We ran DFT-PBE on a two-dimensional structure of Hf2S3Se5Zr2 and found that its mixing enthalpy ΔH_mix with respect to HfZrSe4 and HfZrS4 in the same 2D structure is 1.294 meV per atom.